At the DFT-r2SCAN level, the (010) surface of Sc6Sb5Se in C2/m (6.1 Å film) shows a work function of 4.3 eV. According to WC, a (110) film of WTa2 (about 9 Å thick ({611} on the underlying cubic axes), with Mo for the outermost W) has a work function of 3.7 eV. According to DFT-HSE06, the monoclinic Sn4Rh3(100) surface in C2/m (12.5 Å film) has a work function of 4.2 eV. According to DFT (LDA), the (001) surface of TiRh2 in Pnma (15.6 Å film) has a work function of 4.4 eV. At the N12 level, a (0001) film of Zn6CuZr2 (about 11 Å thick (on the ordered crystal's own axes), with Mg for the outermost Zn) shows a work function of 3.8 eV. According to HSEsol, a (010) film of Ni3Pt3Co (about 7 Å thick (on the ordered crystal's own axes), with Ru for the outermost Pt) (remark: doubtful) has a work function of 4.8 eV. At the WC level, a (100) film of Pt3Nb (about 9 Å thick, with Pd for the outermost Pt) shows a work function of 4.7 eV. According to TM, the (110) surface of HfNb2Mo in P4/mmm (9.1 Å film) has a work function of 4.4 eV. According to DFT (LDA), the tetragonal SnAu8(001) surface in I4/mmm (6.1 Å film) has a work function of 4.9 eV. According to DFT (LDA), a (11-20) film of CaLa2P (about 8 Å thick (on the ordered crystal's own axes)) has a work function of 2.8 eV. According to r2SCAN+D3(BJ), the rhombohedral ZnHf2C(11-20) surface in R-3m (9.7 Å film) has a work function of 3.3 eV. At the DFT-PBEsol level, the tetragonal Cu4Ag(101) surface in P4/nmm (10.7 Å film) shows a work function of 4.5 eV. According to r2SCAN+D3(BJ), a sheet of rhombohedral NbSeTe in R3m (1 layer) (remark: doubtful) has a work function of 5.4 eV. At the DFT-HSE06 level, the Heusler alloy Ru2TiGe(110) surface (10.6 Å film) shows a work function of 4.3 eV. At the BEEF-vdW level, a (110) film of Sc3Ru2Co (about 9 Å thick ({110} on the underlying cubic axes), with Mg for the outermost Co) shows a work function of 4.2 eV. According to r2SCAN+rVV10, the tetragonal Ir2MnHf3(110) surface in P4/mmm (4.6 Å film) has a work function of 4.2 eV.